Relaxed structures from a DFT study of these cases:
- the Ru-C pair (Ru on Mo's site and interstitial C) in Mo (Im-3m); 108-site supercell
- Ru on Mo's site in Mo (Im-3m); 108-site supercell
- interstitial C in Mo (Im-3m); 108-site supercell

They can include metastable forms, forms that only their symmetry keeps from distorting, and reference structures, such as a clean host or a free molecule. Many lattices were held, and may come from another functional. Learned potentials proposed many of the starting structures, and made any amorphous part.

A supercell with Ru in place of Mo (107 Mo and 1 Ru atoms), relaxed in r2SCAN:
108
Lattice="0 -9.4647 -9.4647 9.4647 -9.4647 0 -9.4647 -9.4647 0" pbc="T T T"
Mo -6.31 -18.929 -9.463
Mo 3.155 -18.929 -9.463
Ru -1.577 -23.662 -7.887
Mo 1.546 -23.662 -7.887
Mo -4.728 -20.511 -7.887
Mo -1.577 -20.539 -7.887
Mo 1.573 -20.511 -7.887
Mo 4.732 -20.507 -7.887
Mo -4.733 -17.352 -7.887
Mo -1.577 -17.362 -7.887
Mo 1.578 -17.352 -7.887
Mo -7.891 -17.348 -7.887
Mo 4.737 -17.348 -7.887
Mo 7.887 -17.32 -7.887
Mo -4.743 -14.197 -7.887
Mo -1.577 -14.197 -7.887
Mo 1.588 -14.197 -7.887
Mo 4.764 -14.197 -7.887
Mo -1.577 -11.032 -7.887
Mo 1.578 -11.042 -7.887
Mo 0.009 -22.075 -6.301
Mo -3.154 -18.931 -6.31
Mo 0 -18.931 -6.31
Mo 3.155 -18.929 -6.311
Mo -6.311 -15.774 -6.31
Mo -3.154 -15.774 -6.31
Mo -0.001 -15.774 -6.31
Mo 3.156 -15.774 -6.31
Mo 6.301 -15.783 -6.301
Mo -6.311 -12.62 -6.31
Mo -3.154 -12.62 -6.31
Mo -0.001 -12.62 -6.31
Mo 3.156 -12.62 -6.31
Mo 6.301 -12.611 -6.301
Mo -3.154 -9.463 -6.31
Mo 0 -9.463 -6.31
Mo 3.155 -9.465 -6.311
Mo 0.009 -6.319 -6.301
Mo 7.887 -14.197 -4.764
Mo -1.577 -20.511 -4.737
Mo 1.58 -20.505 -4.73
Mo -4.733 -17.352 -4.732
Mo -1.577 -17.352 -4.732
Mo 1.578 -17.352 -4.732
Mo 4.73 -17.354 -4.73
Mo -7.891 -14.197 -4.737
Mo -4.733 -14.197 -4.732
Mo -1.577 -14.197 -4.722
Mo 1.578 -14.197 -4.732
Mo 4.737 -14.197 -4.737
Mo -4.733 -11.042 -4.732
Mo -1.577 -11.042 -4.732
Mo 1.578 -11.042 -4.732
Mo 4.73 -11.04 -4.73
Mo -1.577 -7.883 -4.737
Mo 1.58 -7.89 -4.73
Mo -0.001 -18.929 -3.155
Mo -3.154 -15.774 -3.154
Mo 0 -15.774 -3.154
Mo 3.155 -15.773 -3.155
Mo -6.31 -12.621 -3.155
Mo -3.154 -12.62 -3.154
Mo 0 -12.62 -3.154
Mo 3.155 -12.621 -3.155
Mo 6.31 -12.62 -3.156
Mo -6.31 -9.465 -3.155
Mo -3.154 -9.465 -3.155
Mo -0.001 -9.465 -3.155
Mo 3.155 -9.465 -3.155
Mo 6.311 -9.465 -3.155
Mo -3.154 -6.309 -3.156
Mo 0 -6.309 -3.156
Mo 3.155 -6.308 -3.155
Mo 0 -3.155 -3.156
Mo 1.58 -17.354 -1.58
Mo -1.577 -17.348 -1.573
Mo -4.728 -14.197 -1.573
Mo 1.573 -14.197 -1.573
Mo 4.732 -14.197 -1.578
Mo -7.887 -11.042 -1.578
Mo -4.735 -11.04 -1.58
Mo -1.577 -11.046 -1.573
Mo 1.58 -11.04 -1.58
Mo 4.732 -11.042 -1.578
Mo 7.887 -11.042 -1.578
Mo -4.733 -7.888 -1.578
Mo -1.577 -7.888 -1.578
Mo 1.578 -7.888 -1.578
Mo 4.73 -7.89 -1.58
Mo -1.577 -4.732 -1.588
Mo 1.578 -4.732 -1.578
Mo -1.577 -14.197 -1.546
Mo 0.009 -15.783 -0.009
Mo -3.164 -12.611 -0.009
Mo 0.009 -12.611 -0.009
Mo 3.154 -12.62 0
Mo -3.154 -9.466 0
Mo 0 -9.466 0
Mo 6.31 -9.463 0
Mo -6.311 -6.309 0
Mo -3.154 -6.309 0.001
Mo -0.001 -6.309 0.001
Mo 3.156 -6.309 0
Mo 6.301 -6.319 -0.009
Mo -3.154 -3.156 0.001
Mo -0.001 -3.156 0.001
Mo 3.156 -3.155 0
Mo 0 0.001 0

A supercell with Ru in place of Mo and interstitial C (1 C, 107 Mo and 1 Ru atoms), relaxed in r2SCAN:
109
Lattice="0 -9.4647 -9.4647 9.4647 -9.4647 0 -9.4647 -9.4647 0" pbc="T T T"
Mo 3.13 -25.235 -9.461
Mo 3.18 -15.77 -9.461
Mo -0.046 -25.268 -9.418
Mo 6.356 -15.803 -9.418
C -1.577 -25.17 -7.887
Mo 1.551 -23.624 -7.887
Ru -1.577 -23.252 -7.887
Mo -4.732 -20.485 -7.887
Mo 1.577 -20.485 -7.887
Mo 4.725 -20.526 -7.887
Mo -1.577 -20.408 -7.887
Mo 7.887 -17.709 -7.887
Mo -7.888 -17.372 -7.887
Mo 4.733 -17.372 -7.887
Mo -4.74 -17.338 -7.887
Mo -1.577 -17.324 -7.887
Mo 1.586 -17.338 -7.887
Mo -4.75 -14.203 -7.887
Mo -1.577 -14.225 -7.887
Mo 1.595 -14.203 -7.887
Mo 4.758 -14.16 -7.887
Mo -1.577 -11.15 -7.887
Mo 1.585 -11.061 -7.887
Mo 6.356 -15.803 -6.356
Mo 9.418 -15.803 -6.356
Mo 0.034 -22.032 -6.276
Mo -6.307 -18.924 -6.306
Mo -3.157 -18.904 -6.307
Mo 0.002 -18.904 -6.307
Mo 3.152 -18.924 -6.306
Mo -6.335 -15.77 -6.313
Mo -3.164 -15.771 -6.301
Mo 0.009 -15.771 -6.301
Mo 3.18 -15.77 -6.313
Mo -6.308 -12.619 -6.307
Mo -3.158 -12.643 -6.307
Mo 0.003 -12.643 -6.307
Mo 3.153 -12.619 -6.307
Mo 6.276 -12.568 -6.276
Mo -3.18 -9.518 -6.285
Mo 0.025 -9.518 -6.285
Mo 7.887 -14.16 -4.758
Mo -1.577 -20.485 -4.733
Mo 1.588 -20.483 -4.722
Mo -4.737 -17.337 -4.728
Mo -1.577 -17.338 -4.724
Mo 1.582 -17.337 -4.728
Mo 4.73 -17.341 -4.73
Mo -7.893 -14.182 -4.738
Mo -4.738 -14.196 -4.727
Mo -1.577 -14.203 -4.714
Mo 1.583 -14.196 -4.727
Mo 4.738 -14.182 -4.738
Mo -1.577 -11.061 -4.725
Mo -4.741 -11.045 -4.724
Mo 1.586 -11.045 -4.724
Mo 4.722 -11.019 -4.722
Mo -1.577 -7.908 -4.733
Mo 1.58 -7.877 -4.73
Mo -3.158 -18.924 -3.158
Mo 0.003 -18.924 -3.158
Mo 3.155 -18.926 -3.155
Mo -6.31 -15.768 -3.155
Mo 3.155 -15.768 -3.155
Mo 6.313 -15.77 -3.18
Mo -6.31 -12.614 -3.155
Mo -3.158 -12.619 -3.157
Mo 0.003 -12.619 -3.157
Mo 3.155 -12.614 -3.155
Mo 6.307 -12.619 -3.153
Mo -3.158 -9.459 -3.152
Mo 0.003 -9.459 -3.152
Mo 3.155 -9.461 -3.155
Mo -0.004 -6.306 -3.18
Mo 0.003 -3.155 -3.153
Mo -3.151 -15.77 -3.13
Mo -0.004 -15.77 -3.13
Mo -1.577 -17.372 -1.577
Mo 1.58 -17.341 -1.58
Mo -4.727 -14.182 -1.572
Mo -1.577 -14.16 -1.551
Mo 1.572 -14.182 -1.572
Mo 4.727 -14.196 -1.583
Mo 7.887 -11.061 -1.585
Mo -7.879 -11.045 -1.586
Mo -4.742 -11.019 -1.588
Mo -1.577 -11.021 -1.577
Mo 1.588 -11.019 -1.588
Mo 4.724 -11.045 -1.586
Mo -4.737 -7.873 -1.582
Mo -1.577 -7.874 -1.586
Mo 1.582 -7.873 -1.582
Mo 4.73 -7.877 -1.58
Mo -1.577 -4.738 -1.595
Mo 1.583 -4.732 -1.583
Mo -3.189 -12.568 -0.034
Mo 0.034 -12.568 -0.034
Mo 3.157 -12.619 -0.003
Mo -6.307 -9.459 -0.003
Mo 3.152 -9.459 -0.003
Mo 6.285 -9.518 -0.025
Mo -3.157 -9.439 -0.002
Mo 0.002 -9.439 -0.002
Mo -3.164 -6.307 -0.009
Mo 0.009 -6.307 -0.009
Mo -3.158 -3.178 -0.003
Mo 0.003 -3.178 -0.003
Mo 3.153 -3.155 -0.003
Mo 0.025 -0.054 -0.025

A supercell with Ru in place of Mo and interstitial C (1 C, 107 Mo and 1 Ru atoms), relaxed in r2SCAN:
109
Lattice="0 -9.4647 -9.4647 9.4647 -9.4647 0 -9.4647 -9.4647 0" pbc="T T T"
Mo 3.146 -22.08 -9.457
Mo -6.315 -18.935 -9.457
Mo -3.154 -18.939 -9.454
Mo 0.005 -18.938 -9.457
Mo 3.158 -18.927 -9.462
Mo -6.32 -15.774 -9.454
Mo 0.008 -15.775 -9.453
Mo -3.155 -12.612 -9.453
Mo 0.002 -12.618 -9.458
Mo -3.154 -15.774 -9.433
Ru -1.624 -23.708 -7.887
Mo 1.527 -23.67 -7.887
Mo -1.585 -20.557 -7.887
Mo -4.728 -20.532 -7.887
Mo 1.574 -20.51 -7.887
Mo 4.736 -20.486 -7.887
Mo -4.74 -17.359 -7.887
Mo -1.57 -17.369 -7.887
Mo -7.912 -17.348 -7.887
Mo 1.599 -17.348 -7.887
Mo 4.763 -17.321 -7.887
Mo 7.862 -17.256 -7.887
C 6.352 -15.732 -7.887
Mo -4.749 -14.189 -7.887
Mo -1.57 -14.189 -7.887
Mo 1.612 -14.199 -7.887
Mo 4.828 -14.222 -7.887
Mo -1.579 -11.008 -7.887
Mo 1.578 -11.042 -7.887
Mo 0.001 -22.084 -6.31
Mo 3.146 -22.08 -6.317
Mo -3.154 -18.939 -6.32
Mo 0.005 -18.938 -6.317
Mo 3.158 -18.927 -6.312
Mo -6.32 -15.774 -6.32
Mo -3.154 -15.774 -6.341
Mo 0.008 -15.775 -6.321
Mo 3.157 -15.774 -6.286
Mo -3.155 -12.612 -6.321
Mo 0.002 -12.618 -6.316
Mo 3.153 -12.62 -6.31
Mo 6.298 -12.609 -6.266
Mo -3.154 -9.462 -6.286
Mo 0 -9.466 -6.31
Mo 3.149 -9.47 -6.317
Mo 0.01 -6.321 -6.266
Mo 6.293 -15.791 -5.934
Mo -4.736 -17.355 -4.76
Mo -1.573 -17.355 -4.759
Mo -4.736 -14.192 -4.759
Mo -1.574 -20.506 -4.736
Mo 1.581 -20.503 -4.727
Mo 1.574 -17.355 -4.735
Mo 4.699 -17.385 -4.671
Mo -7.887 -14.194 -4.736
Mo -1.574 -14.193 -4.747
Mo 1.575 -14.194 -4.734
Mo 4.706 -14.166 -4.679
Mo 7.913 -14.171 -4.709
Mo -4.735 -11.046 -4.735
Mo -1.574 -11.045 -4.734
Mo 1.576 -11.043 -4.733
Mo 4.726 -11.035 -4.731
Mo -1.546 -7.913 -4.679
Mo 1.584 -7.894 -4.731
Mo -3.158 -15.777 -3.269
Mo -3.154 -18.937 -3.179
Mo 0.004 -18.939 -3.166
Mo -6.317 -15.774 -3.179
Mo 0.005 -15.774 -3.179
Mo -6.319 -12.615 -3.166
Mo -3.155 -12.614 -3.179
Mo 0.007 -12.613 -3.163
Mo 3.146 -9.474 -3.165
Mo 3.147 -15.774 -3.13
Mo -9.458 -12.613 -3.146
Mo 3.146 -12.615 -3.144
Mo 6.31 -12.614 -3.13
Mo -6.319 -9.474 -3.145
Mo -3.154 -9.472 -3.13
Mo 0.004 -9.474 -3.144
Mo 0.005 -6.31 -3.13
Mo -3.158 -6.313 -3.041
Mo -1.546 -17.378 -1.631
Mo 1.584 -17.358 -1.578
Mo -4.758 -14.166 -1.631
Mo -1.552 -14.171 -1.601
Mo 1.578 -14.194 -1.573
Mo 4.729 -14.192 -1.551
Mo -7.888 -11.043 -1.576
Mo -4.739 -11.035 -1.578
Mo -1.574 -11.042 -1.573
Mo 1.581 -11.039 -1.582
Mo 4.73 -11.046 -1.575
Mo 7.89 -11.045 -1.576
Mo -1.573 -7.891 -1.551
Mo 1.574 -7.89 -1.575
Mo 4.699 -7.921 -1.639
Mo -1.574 -4.729 -1.562
Mo 1.575 -4.729 -1.576
Mo -4.736 -7.891 -1.549
Mo -3.171 -15.791 -0.375
Mo 0.01 -15.786 -0.043
Mo -3.166 -12.609 -0.043
Mo 0.001 -12.619 0
Mo 6.31 -9.462 -0.024
Mo 3.157 -6.309 -0.024
Mo 3.153 -3.155 0
Mo 0 -0.002 0

A supercell with Ru in place of Mo and interstitial C (1 C, 107 Mo and 1 Ru atoms), relaxed in r2SCAN:
109
Lattice="0 -9.4647 -9.4647 9.4647 -9.4647 0 -9.4647 -9.4647 0" pbc="T T T"
Mo -6.308 -18.932 -9.461
Mo 3.153 -18.932 -9.461
Mo -6.308 -15.77 -9.463
Mo 3.153 -15.77 -9.463
Mo -3.157 -12.622 -9.461
Mo 0.002 -12.622 -9.461
Mo -3.159 -18.934 -9.438
Mo 0.004 -18.934 -9.438
Mo -3.159 -15.769 -9.437
Mo 0.004 -15.769 -9.437
Mo 7.887 -17.318 -8.27
Mo 1.544 -23.662 -7.886
Ru -1.577 -23.644 -7.939
Mo -4.733 -20.516 -7.882
Mo -1.577 -20.545 -7.877
Mo 1.578 -20.516 -7.882
Mo 4.733 -20.505 -7.888
Mo -4.744 -17.352 -7.878
Mo -1.577 -17.361 -7.857
Mo 1.589 -17.352 -7.878
Mo -7.894 -17.348 -7.916
Mo 4.739 -17.348 -7.916
Mo -4.748 -14.193 -7.881
Mo -1.577 -14.19 -7.876
Mo 1.594 -14.193 -7.881
Mo 4.766 -14.197 -7.886
Mo -1.577 -11.039 -7.914
Mo 1.576 -11.04 -7.888
Mo 0.005 -22.103 -6.298
Mo 3.152 -22.084 -6.311
Mo -3.163 -18.94 -6.311
Mo 0.008 -18.94 -6.311
Mo 3.176 -18.927 -6.311
C 7.887 -17.353 -6.318
Mo -6.334 -15.777 -6.31
Mo -3.163 -15.766 -6.311
Mo 0.008 -15.766 -6.311
Mo 3.179 -15.777 -6.31
Mo 6.34 -15.832 -6.292
Mo -3.152 -12.599 -6.31
Mo -0.002 -12.599 -6.31
Mo 3.158 -12.619 -6.311
Mo 6.305 -12.638 -6.298
Mo 3.134 -9.462 -6.311
Mo -3.115 -9.429 -6.308
Mo -0.039 -9.429 -6.308
Mo -0.031 -6.367 -6.292
Mo -1.577 -17.352 -4.766
Mo -1.577 -20.52 -4.747
Mo 1.583 -20.509 -4.738
Mo -4.743 -17.352 -4.743
Mo 1.588 -17.352 -4.743
Mo 4.733 -17.352 -4.708
Mo -7.893 -14.197 -4.738
Mo -4.738 -14.192 -4.741
Mo -1.577 -14.189 -4.732
Mo 1.583 -14.192 -4.741
Mo 4.739 -14.197 -4.738
Mo 7.887 -14.195 -4.738
Mo -4.733 -11.039 -4.733
Mo -1.577 -11.043 -4.705
Mo 1.578 -11.039 -4.733
Mo 4.726 -11.044 -4.738
Mo 1.577 -7.887 -4.708
Mo -1.577 -7.881 -4.361
Mo -3.157 -18.934 -3.182
Mo 0.002 -18.934 -3.182
Mo -6.306 -15.77 -3.158
Mo -3.159 -15.77 -3.179
Mo 0.004 -15.77 -3.179
Mo 3.151 -15.77 -3.158
Mo -9.462 -12.617 -3.156
Mo -6.311 -12.621 -3.156
Mo -3.158 -12.623 -3.155
Mo 0.003 -12.623 -3.155
Mo 3.156 -12.621 -3.156
Mo 6.307 -12.617 -3.156
Mo -6.313 -9.469 -3.156
Mo 3.158 -9.469 -3.156
Mo -3.182 -9.492 -3.099
Mo 0.027 -9.492 -3.099
Mo -3.182 -6.281 -3.097
Mo 0.027 -6.281 -3.097
Mo -1.577 -17.347 -1.697
Mo 1.587 -17.354 -1.606
Mo -4.736 -14.188 -1.586
Mo -1.577 -14.189 -1.571
Mo 1.582 -14.188 -1.586
Mo 4.724 -14.188 -1.568
Mo -7.88 -11.048 -1.589
Mo -4.743 -11.046 -1.572
Mo 1.589 -11.046 -1.572
Mo 4.725 -11.048 -1.589
Mo 7.887 -11.047 -1.602
Mo -4.741 -7.888 -1.555
Mo 1.586 -7.888 -1.555
Mo 4.723 -7.889 -1.606
Mo -1.577 -4.726 -1.563
Mo 1.586 -4.723 -1.568
Mo -1.577 -11.054 -1.548
Mo -1.577 -7.888 -1.461
Mo 0.025 -18.952 -0.054
Mo -3.195 -15.755 -0.065
Mo 0.04 -15.755 -0.065
Mo 6.285 -9.488 -0.054
Mo -3.172 -12.605 -0.005
Mo 0.017 -12.605 -0.005
Mo 3.155 -12.62 0
Mo 3.155 -3.155 0

A supercell with Ru in place of Mo and interstitial C (1 C, 107 Mo and 1 Ru atoms), relaxed in r2SCAN:
109
Lattice="0 -9.4647 -9.4647 9.4647 -9.4647 0 -9.4647 -9.4647 0" pbc="T T T"
Mo 3.162 -22.076 -9.464
Mo 6.301 -22.075 -9.463
Mo -6.3 -18.938 -9.463
Mo -0.025 -18.937 -9.464
Mo -6.285 -15.774 -9.464
Mo -0.024 -12.614 -9.464
Mo 3.132 -12.62 -9.463
Mo -2.757 -25.221 -9.447
Mo 1.56 -23.655 -7.881
Mo -4.729 -20.53 -7.888
Mo -1.58 -20.531 -7.881
Mo 1.575 -20.514 -7.883
Mo 4.732 -20.486 -7.89
Mo -7.867 -17.353 -7.881
Mo -4.734 -17.36 -7.879
Mo -1.602 -17.365 -7.884
Mo 1.525 -17.379 -7.861
Mo 7.942 -17.367 -7.853
Mo 4.738 -17.31 -7.919
Mo -4.747 -14.189 -7.88
Mo -1.603 -14.195 -7.885
Mo 1.534 -14.171 -7.861
Mo 4.767 -14.233 -7.923
Mo -1.58 -11.041 -7.884
Mo 1.58 -11.039 -7.885
Ru -1.544 -23.61 -7.835
Mo 0.027 -22.06 -6.286
Mo -3.162 -18.935 -6.305
Mo -0.01 -18.937 -6.302
Mo 3.157 -18.929 -6.311
Mo -9.436 -15.783 -6.299
Mo -6.303 -15.773 -6.301
Mo -3.164 -15.773 -6.3
Mo -0.024 -15.773 -6.304
Mo 3.132 -15.773 -6.31
Mo 6.326 -15.789 -6.292
Mo -6.302 -12.616 -6.306
Mo -3.16 -12.617 -6.307
Mo -0.01 -12.613 -6.304
Mo 3.158 -12.62 -6.31
Mo 6.302 -12.615 -6.305
Mo -3.155 -9.467 -6.308
Mo 0.011 -9.473 -6.302
Mo 3.161 -9.468 -6.306
Mo 4.735 -14.198 -4.756
Mo 7.885 -14.191 -4.756
Mo -1.577 -20.509 -4.735
Mo 1.579 -20.505 -4.731
Mo -1.58 -17.356 -4.736
Mo 1.581 -17.357 -4.728
Mo 4.731 -17.353 -4.749
Mo -4.732 -17.349 -4.711
Mo -7.89 -14.193 -4.74
Mo -4.733 -14.2 -4.712
Mo -1.58 -14.194 -4.732
Mo 1.58 -14.195 -4.73
Mo -4.733 -11.042 -4.733
Mo -1.578 -11.042 -4.732
Mo 1.577 -11.041 -4.732
Mo 4.728 -11.036 -4.726
Mo -1.578 -7.887 -4.731
Mo 1.583 -7.891 -4.733
Mo -0.01 -22.077 -3.162
Mo 0.01 -18.938 -3.163
Mo 0.024 -15.775 -3.164
Mo 3.164 -15.772 -3.163
Mo 6.3 -15.775 -3.165
Mo -6.308 -12.621 -3.155
Mo -3.155 -12.618 -3.157
Mo 0.011 -12.612 -3.163
Mo 3.161 -12.616 -3.159
Mo 6.303 -12.615 -3.16
Mo -6.302 -9.469 -3.159
Mo -3.159 -9.469 -3.159
Mo -0.011 -9.472 -3.163
Mo 3.155 -9.465 -3.155
Mo 6.31 -9.464 -3.155
Mo -0.025 -6.309 -3.163
Mo 3.13 -6.31 -3.154
Mo -3.127 -15.775 -3.15
Mo -1.528 -17.378 -1.604
Mo 1.605 -17.358 -1.584
Mo -1.522 -14.163 -1.592
Mo 1.598 -14.191 -1.578
Mo 4.731 -14.189 -1.585
Mo -4.734 -11.059 -1.579
Mo -7.884 -11.038 -1.583
Mo -1.578 -11.04 -1.577
Mo 1.583 -11.042 -1.581
Mo 4.732 -11.021 -1.574
Mo 7.885 -11.046 -1.581
Mo -4.734 -7.895 -1.586
Mo -1.603 -7.89 -1.58
Mo 1.524 -7.914 -1.604
Mo -1.602 -4.729 -1.591
Mo 1.525 -4.706 -1.604
Mo -4.727 -14.229 -1.536
Mo 4.734 -7.854 -1.544
Mo 0.12 -15.788 -0.014
Mo -3.138 -12.602 -0.015
Mo 0.029 -12.609 -0.008
Mo -9.44 -9.474 0
Mo -3.165 -9.474 0
Mo 3.13 -9.464 0
Mo 6.337 -9.46 0
Mo -3.185 -6.309 0.001
Mo -0.11 -6.309 0.001
Mo 2.797 -6.312 -0.002
C 4.758 -6.312 -0.002
